Calculated properties

Cr<sub>2</sub>B<sub>3</sub> [Cmcm, No. 63], +1% uniaxial deformation along [010], cell otherwise fixed; r2SCAN; density of states within about 0.2 eV of the Fermi level 0.575 states/eV per atom; energy relative to the unstrained cell 1.394 meV/atom; uniaxial stress, positive in tension 6.135 GPa